Computed values

* pseudobrookite magnesium dititanate: PBEsol+DMFT maximum PM-phase persistent d-shell moment 0.027 Bohr magnetons, largest instantaneous d-shell magnetic moment 1.167 Bohr magnetons